Simulation summary

[DFT-PBEsol] Ga3P2As in P3m1, trigonal, under 4 GPa: relative volume variation = -4.431 %
[DFT (r2SCAN)] FeMn2CSn in P4/mmm, tetragonal (remark: doubtful): formation enthalpy = 0.0 eV atom⁻¹
[DFT-PBEsol] MnBi in P63/mmc, +2.4% biaxial strain in the (0001) plane: lattice parameter a = 4.313 Å, unit cell dimension c = 5.528 Å, crystallographic density Dx = 9.842 g/cm^3, average nearest-neighbor distance = 2.806 Å, minimum first-shell coordination distance d_min of Mn = 2.764 Å, maximum distance from Mn to its first-shell neighbors = 2.848 Å [measured: unstrained MnBi (NiAs type, P63/mmc): a = 4.3, c = 6.12 Å; unstrained MnBi (low-temperature phase (LTP), P63/mmc): density 9.013 g/cm³ (calculated from unit cell)]
[MACE-MPA-0 (machine-learned potential)] WRe3STe7 in Pm, monoclinic (remark: doubtful: it includes the strain energy of another functional's geometry): formation enthalpy = -0.1 eV atom⁻¹
[DFT-PBE] Al6Se7 in P21/m: cell volume per atom = 22 Å^3/atom
[DFT (r2SCAN)] InAgO in P-42m, tetragonal: cell volume per atom = 20 Å^3/atom
[DFT (LDA)] ScGa2AlN4 in P3m1, +3.6% biaxial strain in the (0001) plane, other dimensions held: electron effective mass = 0.20 m_0
[optB88-vdW] Ag3Sb in Pm-3m, cubic: c44 = 24.05 GPa
[DFT-PBEsol] Co2HfV2 in I4/mmm, tetragonal: cell volume per atom = 14 Å^3/atom
[GW (G0W0@PBE)] gallium(III) nitride, +3% biaxial strain parallel to (11-20): calculated band gap = 2.5 eV [measured: unstrained GaN (P63mc): band gap 3.5 eV (bulk)]
[MACE-MPA-0+D3(BJ) (machine-learned potential)] Cs2SrV4O12 in P4/mmm, tetragonal, uniaxial strain ∥ [001]: -3%: strain energy = 3.722 meV/atom, uniaxial stress (tension positive) = -2.061 GPa
[DFT-PBEsol] Ge2Bi2Te, ultrathin sheet: density of electronic states g(E) within roughly 0.2 eV on either side of the Fermi level = 0.557 states/eV per atom
[PET-OMat-S (machine-learned potential)] 4H-zinc sulphide, (0001) in-plane biaxial strain of -2.25%, no out-of-plane cell relaxation: frequency of the lowest Γ-point optical mode (negative values denote imaginary frequencies) = 56.17 1/cm
[PET-OMat-S (machine-learned potential)] Fe4PbSi3 in R3, rhombohedral: frequency of the lowest Γ-point optical mode (negative values denote imaginary frequencies) = 98.03 1/cm
[rSCAN] NaSn2As2 in R-3m, rhombohedral, under 3 GPa: density of electronic states g(E) within roughly 0.2 eV on either side of the Fermi level = 0.284 states/eV per atom
[DFT-PBE] CoAg3 in P-6m2, hexagonal, -1% biaxial strain parallel to (0001): cell volume per atom = 16 Å^3/atom